Simulation summary

Q: What does DFT-HSE06 give for As4Ba4Ge in P-43n, no. 218?
A: The calculated min. direct gap is 1.47 eV and the calculated Eg^SOC is 1.38 eV.

Q: What does DFT-HSE06 give for AmO5SiTi in Cc, no. 9?
A: The calculated min. direct gap is 1.10 eV.